DFT results

DFT (r2SCAN) gives orthorhombic VZrHf$_2$N$_4$ (Pmmm) a net magnetic moment of 0.27 μB/atom.